Computed values

InAl3P4 in Amm2, at 6 GPa by DFT-HSE06 -> calculated smallest valence-to-conduction band gap at the same k-point 2.054 eV
ordered Mg₀.₇₅Zn₀.₂₅Ge₂ in R3̄m by MACE-MPA-0 (machine-learned potential) -> lowest zone-center optical phonon frequency (negative if imaginary) 28.08 1/cm
Ta3TiVN5 in P3m1 by MACE-MPA-0 (machine-learned potential) -> V/N 10.3 Å³ per atom
BaRhSnGe2 in I4mm by WC (remark: doubtful: it includes the strain energy of another functional's geometry) -> enthalpy of formation -0.64 eV per atom
cadmium diarsenide in I4₁22, +0.8% [001] uniaxial strain by DFT-PBEsol -> lowest zone-center optical phonon frequency (negative if imaginary) 47.80 1/cm
Lu2Zr2Ag in I4/mmm by SevenNet-0 (machine-learned potential) (remark: doubtful: it relaxed to a cell whose proportions differ from the given one's by over 8%) -> Voigt–Reuss–Hill shear modulus 9.73 GPa, modulus of elasticity (Hill average) 27.67 GPa, elastic tensor component C11 90.78 GPa, elastic tensor component C12 57.53 GPa, elastic tensor component C13 60.46 GPa, elastic tensor component C33 55.22 GPa
Fe₃Co₂ in C2/m by N12 -> calculated Eg 0.00 eV
In₂LiAgSe₄ in I4̄ by DFT-PBEsol -> enthalpy of formation -0.61 eV per atom
CuCaAs in P6₃/mmc by r2SCAN+D3(BJ) (remark: doubtful: the gap is so narrow that the bands may be crossed or inverted) -> calculated smallest valence-to-conduction band gap at the same k-point 0.902 eV
ordered In₀.₅Ga₀.₅Bi in Pmm2, lattice fixed to that of InGaSb₂ by DFT-r2SCAN -> electronic density of states near the Fermi level (within about 0.2 eV) 0.365 states/eV per atom, average Fermi velocity 10.89 10⁵ m/s
Ge₂Nb₄GaSiSb₄ in I4̄2m by WC+SOC -> electronic density of states near the Fermi level (within about 0.4 eV) 0.284 states/eV per atom
Zn₃CdSeTe₃ in R3m, at a pressure of 2 GPa by DFT-r2SCAN -> calculated smallest valence-to-conduction band gap at the same k-point 1.490 eV